crystal; system; theory; closest N–Mo contact distance to the surface [Å]; maximum bond length r_max(N–Mo_surf) [Å]; z coordinate relative to the highest non-hydrogen atom of the slab without adsorbate [Å]
Mo(110) (clean surface); N atom (bonded to 3 Mo of the surface) of adsorbed atomic N, areal coverage of 0.89 per square nanometer; r2SCAN+rVV10; 1.95; 2.08; 1.1